Simulation summary

Calculations on single K atom on freestanding 1T-HfS2 monolayer with one S vacancy in the top S layer (relaxed adsorption geometry, approach from above) with r2SCAN+rVV10 yield a QB(K) of 0.88 e, a Hirshfeld spin population of K, N↑ − N↓ of 0.07 Bohr magnetons, a net spin moment of 1 Bohr magnetons, a d_min(K–S) of 3.25 angstrom and a d_min(K–Hf) of 3.96 angstrom.
With DFT (r2SCAN), we obtain for amorphous Si2N2O with one added K atom (q = +1, mean over supercells) (remark: a learned potential made the glass) a Q_Bader(K) at the saddle point of the migration path of 0.76 e, a total magnetization at the diffusion saddle point of 0 Bohr magnetons, a minimum K–neighbour separation at the saddle point of the migration path of 2.19 angstrom and an elastic strain energy of the glass network at the migration transition state of 2.66 eV.